DFT results

2H-gallium antimonide, Si_Ga defect by hybrid DFT (HSE06) => transition level ε(+/0) measured from the VBM 0.74 eV, transition level ε(+/0) measured down from the CBM 0.00 eV
monoclinic HfO2 (P21/c), C on O's site next to N on O's site by hybrid DFT (HSE06) (remark: C_O–N_O(+7) may not be converged; a level of C_O–N_O may be missing; shallow levels aren't counted) => highest stable charge state 7 e